formula	symmetry	theory	electronic DOS in a window of about ±0.2 eV centered on the Fermi energy [states/eV per atom]	average electron speed at the Fermi level [10⁵ m/s]
Ba<sub>2</sub>ZnCd	No. 123	WC	0.720	5.696